formula  space group  system  theory  remark  CBM depth below vacuum [eV]
SrCuInSe3  P21/m  (001) surface, 17.0 Å film  r2SCAN  -  4.51
monoclinic ZrHg3Se2Br6  P2_1/c  (001) slab, slab thickness = 13.5 Å  HSE06  -  4.11
orthorhombic InSc2N3  Pmmn  (100) slab, slab thickness = 9.6 Å  r²SCAN+D3(BJ)+SOC  -  3.64
monoclinic GaNa4I5  C2/m  (100) slab, slab thickness = 19.7 Å  SCAN  -  1.97
monoclinic MoWS4  Cm  2D slab, 1-layer  LDA  -  4.38
hexagonal Sr3NBi  P6_3/mmc  (11-20) slab, slab thickness = 7.2 Å  PBEsol+D3(BJ)  -  1.51
BaV2F6  P-31m  (11-20) surface, 5.5 Å film  HISS  not the ground state  1.65
In2PAs  Pca21  (100) surface, 7.3 Å film  PBEsol  -  3.95
LaAuS2  C2/m  (010) surface, 4.6 Å film  r²SCAN+D3(BJ)  -  3.19
monoclinic Pt2SSe2Te  P2_1  2D slab, thickness of 4 layers  HSE12+SOC  doubtful  5.19
orthorhombic HgPb2F6  Immm  (110) slab, slab thickness = 10.0 Å  r2SCAN  -  3.75
tetragonal AlInCu2Se4  I-42m  (100) slab, slab thickness = 5.7 Å  HSE06  -  3.75
tetragonal Hg2SeTe  I-42d  (110) slab, slab thickness = 6.7 Å  HSEsol  -  4.25
TlLi2Cl3  -  (010) thin film, ≈8-Å-thick layer with the outermost Tl substituted by Rb, indices in the ordered crystal's lattice basis  PBEsol  -  1.78
tetragonal GeSi3  I-42d  (110) slab, 7.8 Å film with H-terminated surfaces  LDA  -  3.65
Sr2AsI  -  (11-20) thin film, ≈9-Å-thick layer with the outermost As substituted by Sb, indices in the ordered crystal's lattice basis  HSEsol  -  2.47